{"compound": "Sn substituting for Co at the Si-terminated CoSi₂(111)/bilayer graphene coincidence interface", "system": "solute coverage of one atom per 1.10 nm², surface unit cells matched 3:7, relative rotation 10.9°, 0.1% and 0.1% strain on graphene", "method": "r2SCAN+rVV10", "remark": "not checked against measurements; an idealized interface, with no sites tried inside the graphene", "free-surface segregation energy from a substitutional site in bulk CoSi2 (negative if bound) (solute on the CoSi2 fracture surface) [eV]": -3.05}
{"compound": "Mn replacing Si at the coincidence-lattice interface between Si-terminated CoSi₂(111) and N-terminated TaN(0001) in the WC structure", "system": "one impurity atom per 0.86 nm², near-coincidence match of 7:12 surface cells, in-plane rotation 10.9°, misfit accommodated by straining TaN -2.2% and -2.2%", "method": "r²SCAN", "remark": "not checked against measurements; an idealized interface, with no sites tried inside the TaN; a lower structure may exist; the clean interface may be only metastable; the conductor would break within itself first; the fracture surfaces are metastable", "free-surface segregation energy from a substitutional site in bulk CoSi2 (negative if bound) (solute on the CoSi2 fracture surface) [eV]": -0.72}